{"compound": "TiHf2NbC4", "space_group": "C2/m", "method": "PBEsol", "calculated E_g [eV]": 0.00}
{"compound": "ZrNi5", "space_group": "F-43m", "method": "EAM (force field)", "mean atomic volume [Å³/atom]": 12.2}
{"compound": "ordered NbSe1.5S0.5", "system": "sheet, in-plane strain: +2.25%, biaxial", "method": "PBE", "workfunction [eV]": 5.71}
{"compound": "HfSnS4", "space_group": "P3m1", "system": "+2.25% shear strain between [1-100] and [11-20]", "method": "r2SCAN+D3(BJ)", "average nearest-neighbor distance ⟨d_NN⟩ [angstrom]": 2.538, "minimum distance from S to its nearest neighbors [angstrom]": 2.528, "longest S bond length in the first coordination shell [angstrom]": 2.578}
{"compound": "In2PSb", "space_group": "R3m", "method": "LDA (VWN)", "remark": "doubtful", "near-Fermi-level density of states (DOS, window half-width ≈ 0.2 eV) [states/eV per atom]": 0.072}
{"compound": "Pt2GeSi", "space_group": "Pmc21", "method": "PBEsol", "mean atomic volume [Å³/atom]": 15.6}
{"compound": "Sn3Si3C4Ge2", "space_group": "Cm", "system": "+2% equibiaxial strain in (001)", "method": "PET-OMAD-S (machine-learned potential)", "total energy per atom referenced to zero strain [meV/atom]": 8.825, "mean biaxial stress (tension positive) [GPa]": 4.187}
{"compound": "Ti4Al2CN", "space_group": "P-3m1", "system": "-2.4% equibiaxial strain in (10-10)", "method": "PBEsol", "near-Fermi-level density of states (DOS, window half-width ≈ 0.2 eV) [states/eV per atom]": 0.436, "total energy per atom referenced to zero strain [meV/atom]": 17.62, "mean biaxial stress (tension positive) [GPa]": -9.110}